PBEsol run on Co2N (P-31m), (11-20)-oriented surface, 9.3 Å film finished: calculated band gap = 0.00 eV
PBEsol run on TiNbMnRu (F-43m), (110)-oriented surface, 4.3 Å film finished: density of states within about 0.2 eV of the Fermi level = 1.186 states/eV per atom, spin polarisation near the Fermi level = -28.25 %, largest spin moment on one atom = 1.431 μB
SCAN run on K2TeI4 (I4/mmm), Se dopant on an I site (Se_I), 1 in 16 finished: net spin moment of the cell = 1 μB, largest spin moment on one atom = 0.282 μB
HISS run on PdCo2Ge2 (P4/mbm), (101)-oriented surface, 8.8 Å film finished: density of states within about 0.2 eV of the Fermi level = 0.155 states/eV per atom, spin polarisation near the Fermi level = 26.46 %, largest spin moment on one atom = 1.876 μB
r2SCAN run on beta-AgGaO2, (100)-oriented surface, 5.5 Å film finished: electron affinity = 4.90 eV
r2SCAN run on CaPtGa2 (Cmcm) finished: formation energy = -0.85 eV/atom
PET-MAD-S 1.6 (machine-learned potential) run on MoW2Pt12 (I4/m) finished: shear modulus (Hill average) = 109.4 GPa, Young's modulus (Hill average) = 287.0 GPa, elastic constant C11 = 380.0 GPa, elastic constant C12 = 177.4 GPa, elastic constant C13 = 201.7 GPa, elastic constant C33 = 360.9 GPa
HSE06 run on Zn8S3Se3Te2 (P3m1), Bi dopant on a Te site (Bi_Te) (site 1 of 2), 1 in 6 (remark: doubtful: it includes the strain energy of another functional's geometry) finished: substitution energy = 2.13 eV
LDA run on ScNi2Sb (P6_3/mmc), (10-10)-oriented surface, 7.2 Å film (remark: doubtful: it includes the strain energy of another functional's geometry) finished: surface energy = 1.97 J/m2
PBEsol run on Hf3WAl8 (R3m), Pb substituting for Al (site 2 of 4), 1 in 32 finished: density of states within about 0.4 eV of the Fermi level = 0.503 states/eV per atom
MACE-MPA-0 (machine-learned potential) run on In6AlP5Sb2 (R3m) finished: elastic constant C44 = 19.43 GPa, Poisson's ratio (Hill average) = 0.328, Vickers hardness (empirical estimate) = 3.335 GPa
PBEsol run on In4P3Sb (R3m), (11-20)-oriented surface, 8.5 Å film finished: surface energy = 0.52 J/m2